Relaxed structures from a DFT study of interstitial O near the interface of Al2SiO5 on GaN(0001)

They can include metastable forms and reference structures, such as a clean host or a free molecule. Learned potentials proposed many of the starting structures, and made any amorphous part.

A periodic cell (Al30Ga75H4N75O77Si15, charge -2), relaxed in r2SCAN:
276
Lattice="11.4785 0 0 -0.4415 11.47 0 0.5053 -0.5656 23.5528" pbc="T T T"
N 0.99 10.135 0.037
N 0.444 1.65 0.066
N 10.267 7.877 0.083
N 7.216 8.595 0.056
N 9.364 10.873 0.075
N 8.077 5.571 0.15
Ga 5.391 1.513 0.432
Ga 8.46 0.74 0.481
Ga 4.436 4.506 0.454
Ga 1.441 5.255 0.533
Ga 3.623 7.526 0.489
Ga 5.83 9.825 0.543
Ga 2.225 2.195 0.607
Ga 10.695 3.024 0.631
Ga 7.582 3.746 0.555
Ga 9.869 6.034 0.632
Ga 6.67 6.82 0.629
Ga 0.587 8.323 0.644
Ga 2.817 10.551 0.557
Ga 8.908 9.091 0.72
Ga -0.342 11.373 0.704
N 5.392 1.452 2.433
N 8.464 0.693 2.473
N 7.589 3.736 2.523
N 4.49 4.487 2.496
N 1.437 5.28 2.528
N 3.607 7.563 2.513
N 5.836 9.886 2.518
N 2.753 10.62 2.532
N 2.287 2.187 2.564
N 10.685 2.981 2.59
N 9.822 6.049 2.595
N 6.709 6.811 2.597
N 0.556 8.331 2.585
N 8.932 9.105 2.643
N -0.355 11.373 2.629
Ga 6.704 0.195 3.142
Ga 5.811 3.235 3.125
Ga 4.925 6.272 3.128
Ga 4.069 9.336 3.149
Ga 3.639 0.931 3.151
Ga 0.529 1.701 3.216
Ga 8.908 2.469 3.164
Ga 2.748 3.986 3.153
Ga 11.154 4.768 3.181
Ga 8.036 5.528 3.169
Ga 1.88 7.046 3.192
Ga 10.267 7.825 3.224
Ga 7.139 8.595 3.193
Ga 1.001 10.115 3.214
Ga 9.341 10.903 3.212
N 6.713 0.186 5.116
N 3.628 0.932 5.125
N 8.92 2.462 5.128
N 5.824 3.228 5.101
N 2.738 3.983 5.128
N 11.145 4.754 5.14
N 8.037 5.518 5.133
N 4.935 6.284 5.108
N 7.145 8.596 5.15
N 4.065 9.351 5.123
N 0.536 1.694 5.175
N 1.861 7.056 5.151
N 10.259 7.832 5.175
N 0.984 10.123 5.169
N 9.357 10.897 5.162
Ga 4.502 4.506 5.75
Ga 9.812 6.027 5.746
Ga 6.697 6.796 5.742
Ga 11.568 -0.086 5.813
Ga 8.474 0.691 5.788
Ga 5.383 1.456 5.76
Ga 2.308 2.206 5.787
Ga 10.687 2.974 5.772
Ga 7.587 3.731 5.75
Ga 1.43 5.266 5.769
Ga 3.635 7.565 5.764
Ga 0.554 8.34 5.8
Ga 8.913 9.106 5.774
Ga 5.82 9.871 5.771
Ga 2.753 10.623 5.793
N 8.49 0.684 7.745
N 5.374 1.459 7.716
N 10.693 2.969 7.733
N 7.591 3.72 7.711
N 4.498 4.511 7.711
N 1.431 5.27 7.721
N 9.819 6.019 7.689
N 6.7 6.794 7.697
N 3.635 7.57 7.715
N 8.916 9.105 7.723
N 5.819 9.872 7.73
N 11.559 -0.092 7.784
N 2.301 2.2 7.762
N 0.559 8.357 7.756
N 2.744 10.619 7.762
Ga 6.708 0.196 8.345
Ga 11.148 4.756 8.343
Ga 8.04 5.522 8.294
Ga 10.248 7.813 8.303
Ga 7.149 8.576 8.341
Ga 3.632 0.923 8.405
Ga 0.526 1.695 8.4
Ga 8.932 2.47 8.378
Ga 5.813 3.244 8.358
Ga 2.747 4 8.379
Ga 4.936 6.29 8.376
Ga 1.882 7.055 8.363
Ga 4.063 9.332 8.408
Ga 0.987 10.143 8.445
Ga 9.347 10.866 8.427
N 8.058 5.522 10.223
N 10.258 7.794 10.213
N 6.703 0.224 10.274
N 8.949 2.479 10.347
N 5.802 3.256 10.31
N 2.739 4.005 10.341
N 11.167 4.75 10.294
N 4.927 6.29 10.327
N 1.878 7.058 10.298
N 7.144 8.561 10.278
N 3.628 0.911 10.376
N 0.519 1.69 10.371
N 4.069 9.311 10.363
N 9.318 10.852 10.418
N 0.98 10.174 10.455
Ga 9.819 6.034 10.831
Ga 0.526 8.322 10.844
Ga 5.386 1.462 10.948
Ga 2.305 2.218 10.924
Ga 7.584 3.773 10.87
Ga 1.434 5.301 10.95
Ga 6.712 6.772 10.876
Ga 5.847 9.871 10.888
Ga 8.435 0.699 10.982
Ga 10.708 3.001 10.984
Ga 4.502 4.536 11.022
Ga 8.911 8.997 10.992
Ga 11.5 -0.066 11.074
Ga 3.615 7.541 11.095
Ga 2.807 10.586 11.111
H 9.054 8.612 12.468
O 0.364 8.187 12.619
O 6.157 10.257 12.597
O 7.514 3.773 12.722
O 9.777 5.616 12.662
O 6.856 6.386 12.656
O 5.417 1.725 12.822
O 2.286 2.093 12.789
O 4.154 4.54 12.829
O 11.133 0.373 12.949
O 8.347 1.046 12.858
O 11.131 3.146 12.877
O 1.225 5.407 12.853
O 3.437 7.293 12.885
O 3.313 10.462 12.884
Al 7.079 2.203 13.478
Al 11.145 4.829 13.479
Al 8.187 5.369 13.503
Al 0.657 1.801 13.581
Al 3.854 1.929 13.777
Al 9.53 0.174 13.907
Al 2.387 6.347 13.855
O 8.278 10.005 14.049
Si 0.54 8.54 14.136
Si 6.555 10.004 14.102
Al 6.391 6.994 14.284
Si 4.472 4.598 14.421
O 1.289 9.934 14.371
Si 2.781 10.611 14.398
O 8.145 6.957 14.61
O 5.999 8.597 14.628
O 3.108 0.7 14.727
O 8.809 4.418 14.844
O 4.444 3.09 14.925
O 5.67 5.543 14.87
O 1.373 7.356 14.93
O 10.627 8.26 14.912
Al 8.897 8.503 14.935
O 6.541 -0.356 15.141
O 7.246 2.309 15.146
O 11.199 5.239 15.242
O 3.093 5.267 15.152
O 0.751 1.903 15.271
O 9.786 0.704 15.489
O 3.557 10.179 15.823
Si 9.774 4.757 16.025
Al 11.544 6.841 16.288
O 8.626 9.183 16.457
Al 1.141 0.918 16.593
Si 6.693 2.352 16.623
Al 5.255 11.066 16.668
O 0.741 10.623 16.775
O 5.482 1.344 16.945
O 10.104 3.396 16.891
O 9.655 6.13 16.913
Al 9.533 1.366 17.014
Al 2.815 4.987 16.999
O 6.625 3.825 17.252
O 1.459 6.159 17.282
Al 2.703 10.644 17.382
O 2.643 0.929 17.546
O 1.735 3.45 17.481
O 11.247 8.121 17.469
O 7.885 1.638 17.612
O 6.678 6.846 17.642
O 3.874 6.612 17.701
O 4.037 3.923 17.827
O 6.568 10.115 17.79
O 11.266 1.409 17.94
Al 11.562 3.267 17.922
Si 0.426 9.474 17.908
Si 8.17 9.68 17.872
O 2.051 9.083 18.118
Al 8.389 6.754 18.174
O 4.24 10.731 18.199
O 9.398 -0.335 18.257
Al 3.103 2.467 18.297
Al 2.335 7.319 18.36
Si 5.319 6.907 18.5
Al 5.606 4.08 18.622
O 8.444 8.419 18.856
O 8.721 5.378 19.249
Al 5.452 10.041 19.225
O 11.327 10.232 19.177
Al 10.76 0.127 19.274
O 11.202 4.259 19.283
O 4.989 8.291 19.301
Al 7.564 1.75 19.446
O 9.163 2.634 19.525
O 5.476 5.607 19.513
O 6.205 2.844 19.756
Si 9.643 4.21 19.774
O 7.126 0.096 20.006
O 3.305 2.29 19.976
O 2.015 7.004 19.984
O 10.629 0.864 20.916
O 5.344 10.01 21.078
O 2.203 4.757 21.248
O 1.727 -0.346 21.328
O 9.362 7.286 21.328
O 8.009 9.783 21.35
O 7.703 2.033 21.377
O 1.149 2.656 21.381
Al 3.103 3.252 21.413
O 10.016 3.929 21.389
Si 2.357 6.367 21.428
O 6.287 7.424 21.384
O 2.909 9.038 21.357
Al 9.461 2.19 21.541
Si 6.425 3.208 21.516
O 4.842 3.869 21.521
O 7.124 4.667 21.497
Al 5.607 5.707 21.49
O 0.279 6.096 21.497
O 4 6.647 21.456
Al 4.608 8.377 21.471
O 0.18 8.704 21.465
Si 6.757 10.771 21.48
Al 0.393 4.278 21.581
Al 7.865 8.062 21.695
Al 0.801 1.028 21.752
Si 1.505 9.61 21.807
Si 10.843 7.361 21.877
H 4.018 0.31 22.509
H 9.876 10.222 22.609
H 8.492 5.008 22.678
N 7.185 -0.343 23.244
N 9.473 1.946 23.445
N 6.322 2.724 23.369
N 2.304 6.52 23.352
N 4.099 0.356 23.529
N 3.174 3.327 23.461
N 11.662 4.21 23.545
N 5.472 5.714 23.542
N 4.618 8.733 23.473

A periodic cell (Al30Ga75H4N75O77Si15, charge -2), relaxed in r2SCAN:
276
Lattice="11.4785 0 0 -0.4415 11.47 0 0.5053 -0.5656 23.5528" pbc="T T T"
N 3.571 0.917 0.034
N 11.144 4.755 0.036
N 0.436 1.635 0.133
N 2.689 3.969 0.136
N 8.058 5.556 0.092
N 10.265 7.849 0.094
N 7.221 8.604 0.056
N 0.983 10.12 0.063
N 9.367 10.867 0.096
Ga 8.446 0.732 0.494
Ga 5.36 1.501 0.494
Ga 7.551 3.732 0.54
Ga 4.449 4.497 0.543
Ga 3.614 7.52 0.531
Ga 2.234 2.238 0.638
Ga 1.434 5.257 0.614
Ga 6.671 6.821 0.626
Ga 5.828 9.829 0.561
Ga 2.804 10.556 0.593
Ga 10.671 3.003 0.668
Ga 9.849 6.015 0.652
Ga 0.581 8.311 0.667
Ga 8.915 9.081 0.734
Ga -0.34 11.357 0.755
N 8.457 0.686 2.488
N 5.383 1.441 2.486
N 7.587 3.737 2.522
N 3.601 7.557 2.542
N 5.832 9.877 2.536
N 2.277 2.174 2.615
N 10.672 2.975 2.621
N 4.51 4.497 2.564
N 1.404 5.297 2.604
N 9.801 6.043 2.607
N 6.708 6.808 2.592
N 0.549 8.327 2.606
N 2.746 10.611 2.565
N 8.93 9.099 2.655
N -0.362 11.361 2.671
Ga 6.699 0.186 3.167
Ga 3.625 0.925 3.192
Ga 0.524 1.696 3.247
Ga 8.895 2.465 3.179
Ga 5.817 3.228 3.159
Ga 2.738 3.986 3.154
Ga 11.132 4.766 3.219
Ga 8.023 5.52 3.19
Ga 4.929 6.278 3.167
Ga 1.871 7.05 3.236
Ga 10.261 7.818 3.243
Ga 7.139 8.589 3.207
Ga 4.065 9.332 3.177
Ga 0.997 10.106 3.247
Ga 9.332 10.896 3.236
N 6.71 0.178 5.138
N 8.909 2.457 5.142
N 5.824 3.222 5.131
N 2.732 3.98 5.147
N 4.934 6.287 5.138
N 3.623 0.924 5.164
N 0.527 1.689 5.206
N 11.128 4.753 5.173
N 8.032 5.519 5.153
N 1.858 7.059 5.189
N 10.257 7.829 5.193
N 7.144 8.59 5.165
N 4.061 9.346 5.15
N 0.981 10.115 5.199
N 9.351 10.889 5.184
Ga 11.564 -0.094 5.834
Ga 8.469 0.687 5.802
Ga 5.381 1.45 5.782
Ga 2.303 2.207 5.809
Ga 10.675 2.97 5.789
Ga 7.584 3.73 5.771
Ga 4.494 4.503 5.763
Ga 1.425 5.261 5.785
Ga 9.805 6.032 5.777
Ga 6.692 6.796 5.769
Ga 3.631 7.561 5.799
Ga 0.549 8.336 5.834
Ga 8.911 9.098 5.799
Ga 5.818 9.864 5.79
Ga 2.748 10.616 5.825
N 5.375 1.455 7.737
N 10.682 2.967 7.743
N 7.591 3.726 7.726
N 4.491 4.506 7.726
N 1.426 5.268 7.735
N 9.82 6.035 7.721
N 6.692 6.795 7.722
N 3.631 7.556 7.748
N 5.817 9.867 7.747
N 11.557 -0.104 7.802
N 8.486 0.683 7.754
N 2.299 2.197 7.791
N 0.561 8.352 7.787
N 8.917 9.096 7.752
N 2.74 10.609 7.794
Ga 8.04 5.529 8.305
Ga 6.71 0.191 8.36
Ga 3.634 0.915 8.422
Ga 0.513 1.69 8.4
Ga 8.924 2.468 8.389
Ga 5.811 3.245 8.365
Ga 2.738 4.005 8.399
Ga 11.146 4.752 8.351
Ga 4.933 6.275 8.402
Ga 1.875 7.043 8.4
Ga 10.262 7.826 8.356
Ga 7.144 8.578 8.364
Ga 4.064 9.318 8.427
Ga 9.34 10.866 8.437
Ga 0.982 10.132 8.481
N 8.063 5.544 10.228
N 6.712 0.219 10.286
N 5.806 3.266 10.311
N 11.156 4.746 10.291
N 1.873 7.034 10.331
N 10.291 7.825 10.284
N 7.138 8.567 10.302
N 3.641 0.902 10.4
N 0.494 1.685 10.362
N 8.932 2.482 10.352
N 2.723 4.011 10.366
N 4.93 6.257 10.36
N 4.072 9.282 10.373
N 9.304 10.857 10.415
N 0.974 10.164 10.494
Ga 9.833 6.045 10.822
Ga 5.411 1.468 10.947
Ga 2.283 2.204 10.881
Ga 7.589 3.797 10.864
Ga 6.711 6.777 10.885
Ga 0.563 8.313 10.947
Ga 5.837 9.874 10.914
Ga 8.44 0.704 11.007
Ga 10.689 3.007 10.985
Ga 4.485 4.508 11.045
Ga 1.395 5.285 11.019
Ga 8.901 9.017 11.015
Ga 11.481 -0.07 11.07
Ga 3.615 7.511 11.117
Ga 2.815 10.565 11.124
H 9.011 8.685 12.499
O 9.809 5.756 12.646
O 6.082 10.334 12.618
O 2.237 2.122 12.731
O 7.581 3.852 12.718
O 6.865 6.433 12.672
O 0.9 8.149 12.746
O 5.5 1.822 12.8
O 11.098 0.363 12.922
O 8.382 1.083 12.883
O 11.072 3.144 12.864
O 4.18 4.152 12.9
O 1.099 5.4 12.908
O 3.518 7.02 12.874
O 3.328 10.238 12.86
Al 7.144 2.272 13.438
Al 0.625 1.797 13.493
Al 8.244 5.458 13.482
Al 3.88 2.213 13.594
Al 10.994 4.791 13.604
Al 2.126 6.571 13.805
Al 9.545 0.195 13.976
Si 6.495 10.077 14.12
O 8.181 10.091 14.081
Si 0.55 8.776 14.192
Al 6.368 7.023 14.29
Si 2.901 10.702 14.339
Si 4.313 4.715 14.446
O 1.347 10.156 14.427
O 3.51 0.794 14.488
O 10.497 8.848 14.516
O 8.138 6.984 14.645
O 5.983 8.639 14.631
O 9.179 4.472 14.651
O 5.605 5.555 14.827
Al 8.847 8.597 14.912
O 0.809 1.74 15.15
O 7.207 2.46 15.105
O 4.116 3.202 15.108
O 3.004 5.503 15.087
O 1.173 7.505 15.08
O 6.5 -0.269 15.162
O 11.358 5.182 15.389
O 9.8 0.751 15.567
O 3.585 10.236 15.813
Si 9.883 4.686 16.078
Al 1.033 0.848 16.548
Al 0.151 6.706 16.473
O 8.624 9.17 16.484
Si 6.751 2.442 16.607
Al 5.642 -0.338 16.661
O 5.349 1.567 16.848
Al 3.631 2.493 16.855
O 9.865 3.358 16.943
Al 2.868 5.102 16.938
O 9.705 6.11 16.9
O 0.745 10.581 16.862
Al 9.586 1.596 17.039
O 1.962 3.503 16.963
O 2.725 0.959 17.13
O 6.788 3.901 17.248
Al 2.664 10.651 17.333
O 1.542 6.192 17.443
O 11.204 8.12 17.422
O 7.807 1.545 17.542
O 4.213 4.062 17.601
O 3.938 6.701 17.689
O 6.738 6.765 17.743
O 6.548 10.12 17.784
Si 8.17 9.686 17.899
O 11.446 1.392 17.992
Si 0.416 9.423 17.968
Al 8.479 6.706 18.215
O 2.059 9.075 18.169
O 4.215 10.826 18.191
O 9.387 -0.352 18.338
Al 1.16 2.989 18.454
Si 5.353 6.934 18.54
Al 2.448 7.355 18.467
Al 5.686 4.151 18.568
O 8.449 8.397 18.872
O 11.439 4.037 19.192
O 8.938 5.279 19.23
Al 5.438 10.098 19.227
O 11.3 10.165 19.235
Al 10.79 0.121 19.269
O 4.993 8.329 19.315
Al 7.552 1.716 19.385
O 2.566 2.598 19.37
O 9.205 2.49 19.453
O 6.211 2.831 19.618
Si 9.863 4.03 19.587
O 5.407 5.617 19.565
O 7.057 0.079 19.977
O 2.058 6.966 20.061
O 10.631 0.831 20.945
Al 2.924 3.033 21.008
O 5.323 10.033 21.106
O 7.649 1.974 21.337
O 10.106 3.815 21.268
O 2.286 4.68 21.314
O 9.375 7.283 21.334
O 1.709 -0.36 21.36
O 4.583 2.622 21.436
O 6.33 7.486 21.377
O 2.911 9.069 21.362
O 8.01 9.844 21.355
Al 9.426 2.144 21.514
O 1.197 2.576 21.496
Si 6.205 2.929 21.503
O 6.677 4.472 21.508
Al 5.639 5.861 21.526
O 0.289 6.028 21.515
Si 2.386 6.3 21.492
O 4.022 6.667 21.507
Al 4.584 8.431 21.52
O 0.211 8.648 21.483
Si 6.732 10.802 21.491
Al 0.419 4.222 21.674
Al 7.912 8.127 21.696
Al 0.741 0.96 21.84
Si 1.501 9.595 21.836
Si 10.861 7.311 21.888
H 4.035 0.363 22.566
H 8.547 5.004 22.622
H 9.887 10.224 22.63
N 7.164 -0.343 23.268
N 9.454 1.937 23.432
N 6.304 2.687 23.422
N 2.299 6.508 23.377
N 5.461 5.713 23.542
N 4.609 8.73 23.502

A periodic cell (Al30Ga75H4N75O77Si15, charge -2), relaxed in r2SCAN:
276
Lattice="11.4785 0 0 -0.4415 11.47 0 0.5053 -0.5656 23.5528" pbc="T T T"
N 3.583 0.912 0.024
N 0.993 10.119 0.035
N 0.446 1.641 0.092
N 8.062 5.555 0.082
N 10.274 7.84 0.07
N 7.236 8.609 0.069
N 9.377 10.865 0.088
Ga 8.455 0.725 0.503
Ga 5.368 1.5 0.499
Ga 7.558 3.733 0.544
Ga 4.443 4.497 0.524
Ga 3.616 7.525 0.506
Ga 2.245 2.232 0.613
Ga 10.672 3 0.642
Ga 1.438 5.241 0.561
Ga 9.864 6.002 0.62
Ga 6.677 6.822 0.621
Ga 0.59 8.305 0.636
Ga 5.83 9.828 0.558
Ga 2.813 10.551 0.576
Ga 8.936 9.077 0.732
Ga -0.327 11.358 0.731
N 8.463 0.682 2.489
N 5.386 1.441 2.483
N 7.589 3.736 2.518
N 4.498 4.492 2.535
N 3.603 7.557 2.522
N 5.835 9.876 2.531
N 2.748 10.611 2.549
N 2.282 2.182 2.583
N 10.676 2.972 2.595
N 1.415 5.284 2.555
N 9.812 6.036 2.579
N 6.712 6.805 2.583
N 0.555 8.323 2.579
N 8.94 9.096 2.65
N -0.354 11.363 2.647
Ga 5.816 3.23 3.149
Ga 4.928 6.276 3.149
Ga 6.702 0.184 3.166
Ga 3.625 0.925 3.177
Ga 0.529 1.696 3.229
Ga 8.9 2.464 3.173
Ga 2.738 3.985 3.159
Ga 11.14 4.761 3.197
Ga 8.033 5.52 3.178
Ga 1.874 7.042 3.209
Ga 10.27 7.81 3.228
Ga 7.144 8.588 3.198
Ga 4.066 9.331 3.166
Ga 1 10.101 3.231
Ga 9.342 10.894 3.229
N 6.71 0.179 5.132
N 3.62 0.925 5.147
N 8.913 2.458 5.132
N 5.822 3.225 5.118
N 2.732 3.98 5.137
N 8.036 5.519 5.139
N 4.934 6.285 5.12
N 4.061 9.346 5.137
N 0.53 1.688 5.186
N 11.132 4.751 5.151
N 1.857 7.054 5.164
N 10.259 7.825 5.178
N 7.146 8.591 5.154
N 0.98 10.114 5.183
N 9.354 10.889 5.176
Ga 11.566 -0.093 5.827
Ga 8.471 0.687 5.798
Ga 5.378 1.451 5.773
Ga 2.302 2.204 5.802
Ga 10.679 2.969 5.782
Ga 7.586 3.731 5.761
Ga 4.495 4.504 5.759
Ga 1.423 5.262 5.777
Ga 9.809 6.028 5.768
Ga 6.695 6.796 5.757
Ga 3.629 7.561 5.782
Ga 0.55 8.333 5.821
Ga 8.914 9.096 5.79
Ga 5.818 9.864 5.783
Ga 2.747 10.616 5.815
N 8.484 0.686 7.748
N 5.368 1.456 7.725
N 10.685 2.965 7.736
N 7.591 3.726 7.714
N 4.489 4.508 7.716
N 1.421 5.266 7.724
N 9.819 6.031 7.71
N 6.694 6.797 7.709
N 3.627 7.56 7.729
N 8.917 9.096 7.743
N 5.814 9.869 7.737
N 11.556 -0.1 7.795
N 2.295 2.195 7.775
N 0.558 8.351 7.774
N 2.737 10.612 7.782
Ga 8.038 5.528 8.302
Ga 10.258 7.821 8.35
Ga 6.704 0.195 8.354
Ga 3.628 0.917 8.421
Ga 0.517 1.691 8.405
Ga 8.924 2.471 8.387
Ga 5.811 3.244 8.357
Ga 2.733 4 8.389
Ga 11.142 4.75 8.352
Ga 4.931 6.283 8.387
Ga 1.874 7.042 8.388
Ga 7.141 8.581 8.358
Ga 4.059 9.321 8.421
Ga 9.337 10.868 8.432
Ga 0.979 10.132 8.473
N 8.059 5.543 10.224
N 6.7 0.228 10.278
N 8.932 2.489 10.35
N 5.807 3.265 10.297
N 2.717 4.005 10.347
N 11.15 4.741 10.293
N 4.928 6.277 10.337
N 1.87 7.033 10.316
N 10.281 7.817 10.277
N 7.131 8.577 10.295
N 3.629 0.905 10.396
N 0.502 1.685 10.367
N 4.064 9.29 10.366
N 9.296 10.862 10.411
N 0.966 10.162 10.483
Ga 9.826 6.039 10.836
Ga 2.288 2.211 10.916
Ga 7.581 3.799 10.871
Ga 6.708 6.783 10.876
Ga 0.556 8.31 10.931
Ga 5.829 9.884 10.912
Ga 8.425 0.714 10.997
Ga 5.392 1.474 10.953
Ga 10.692 2.998 10.994
Ga 4.487 4.522 11.007
Ga 1.397 5.281 11.001
Ga 8.896 9.019 11.006
Ga 11.477 -0.069 11.067
Ga 3.608 7.518 11.112
Ga 2.805 10.569 11.124
H 9.002 8.676 12.489
O 6.034 10.365 12.618
O 7.548 3.854 12.728
O 9.8 5.718 12.662
O 6.886 6.46 12.661
O 0.866 8.131 12.723
O 5.458 1.818 12.802
O 2.247 2.112 12.773
O 4.186 4.271 12.816
O 11.088 0.355 12.918
O 8.348 1.101 12.868
O 11.078 3.112 12.881
O 1.096 5.383 12.888
O 3.496 7.08 12.879
O 3.306 10.266 12.864
Al 0.631 1.764 13.537
Al 7.097 2.276 13.45
Al 8.228 5.451 13.506
Al 11.008 4.761 13.593
Al 3.877 2.162 13.695
Al 2.134 6.533 13.794
Al 9.518 0.205 13.938
O 8.149 10.11 14.048
Si 6.464 10.11 14.118
Si 0.527 8.731 14.176
Al 6.372 7.059 14.271
Si 4.36 4.721 14.379
O 1.349 10.081 14.449
Si 2.88 10.668 14.363
O 10.477 8.848 14.485
O 3.456 0.754 14.57
O 8.137 6.996 14.649
O 5.982 8.667 14.631
O 9.122 4.441 14.687
O 5.598 5.619 14.809
Al 8.83 8.618 14.876
O 4.252 3.249 15.038
O 2.989 5.435 15.047
O 1.125 7.433 15.05
O 7.102 2.416 15.127
O 6.453 -0.25 15.175
O 0.774 1.65 15.197
O 11.362 5.071 15.387
O 9.702 0.772 15.525
O 3.578 10.186 15.834
Si 9.875 4.605 16.09
O 8.649 9.224 16.442
Al 0.161 6.62 16.458
Al 1.086 0.84 16.632
Si 6.616 2.473 16.617
Al 5.591 -0.335 16.672
Al 2.785 4.866 16.81
O 9.742 6.046 16.9
O 0.694 10.535 16.864
Al 9.43 1.525 17.017
O 5.254 1.579 17.006
O 9.864 3.281 16.976
O 1.919 3.314 17.107
O 6.724 3.952 17.206
O 2.724 0.819 17.32
O 1.603 6.085 17.377
O 11.215 8.027 17.417
Al 2.659 10.532 17.367
O 7.701 1.581 17.55
Al 3.551 2.361 17.648
O 4.154 4.086 17.719
O 4.039 6.846 17.688
O 6.806 6.819 17.77
O 6.571 10.148 17.779
Si 8.19 9.733 17.852
Si 0.377 9.363 17.953
O 11.576 1.366 18.147
O 9.405 -0.244 18.237
Al 8.544 6.748 18.208
O 2.022 9.004 18.166
O 4.218 10.76 18.214
Al 2.48 7.275 18.403
Al 1.109 2.882 18.62
Al 5.706 4.245 18.571
Si 5.413 7.014 18.552
O 8.526 8.466 18.832
O 8.962 5.3 19.235
Al 5.489 10.132 19.246
O 11.209 10.076 19.216
Al 10.803 0.098 19.265
O 11.454 4.023 19.315
Al 7.516 1.744 19.379
O 2.728 2.534 19.367
O 5.106 8.377 19.41
O 9.178 2.496 19.459
O 6.201 2.887 19.603
Si 9.836 4.027 19.615
O 5.466 5.687 19.576
O 7.082 0.087 19.971
O 2.073 6.932 20.012
O 10.608 0.809 20.945
Al 2.979 3.015 21.112
O 5.315 10.094 21.141
O 1.694 -0.376 21.311
O 7.629 1.965 21.337
O 10.058 3.805 21.293
O 2.294 4.665 21.251
O 9.375 7.3 21.317
O 2.921 9.061 21.33
O 1.199 2.543 21.356
O 4.627 2.51 21.429
Si 2.411 6.291 21.448
O 6.352 7.499 21.421
O 8.011 9.859 21.356
Al 9.408 2.124 21.516
Si 6.214 2.922 21.527
O 6.662 4.468 21.519
Al 5.658 5.881 21.523
O 0.274 6.015 21.473
O 4.037 6.67 21.486
Al 4.61 8.447 21.476
O 0.229 8.63 21.462
Si 6.74 10.826 21.507
Al 0.403 4.215 21.585
Al 7.926 8.146 21.719
Al 0.733 0.943 21.809
Si 1.512 9.584 21.805
Si 10.866 7.304 21.863
H 4.069 0.359 22.555
H 8.545 4.994 22.613
H 9.887 10.225 22.621
N 7.179 -0.336 23.281
N 2.303 6.494 23.338
N 9.449 1.928 23.429
N 6.309 2.689 23.43
N 3.193 3.383 23.546
N 11.66 4.171 23.527
N 5.463 5.713 23.537
N 4.616 8.731 23.483
